Simulation summary

Q: What does r2SCAN+rVV10 give for a W atom (in Cl4W; bonded to 4 Cl, and to 3 Ru of the surface) of reacted WCl6 (split into Cl4W (on Ru) and 2 × Cl (on Ru)) on clean Ru(0001) (surface concentration Γ = 0.99 nm⁻²) (remark: other products may be lower)?
A: The shortest W-Cl bond distance is 2.29 Å, the longest W–Cl bond length is 2.45 Å, the distance from W to the nearest surface Ru atom is 2.32 Å, the maximum W–Ru bond distance to the substrate is 3.05 Å and the height above the topmost non-hydrogen atom of the adsorbate-free surface is 2.1 Å.